Q: What does rVV10 give for C20H13Br2N (space group P-1)?
A: The modulus of rigidity (Hill average) is 2.72 GPa, the isotropic Young's modulus in the Voigt–Reuss–Hill (VRH) scheme is 7.49 GPa and the Poisson's ratio from the Hill-averaged bulk and shear moduli is 0.377.

Q: What does DFT-PBEsol give for WV₃C₂N₂ (space group P6̄m2, No. 187) (on the lattice of CrV3C2N2)?
A: The density of states N(E) averaged over approximately E_F ± 0.2 eV is 0.669 states/eV per atom.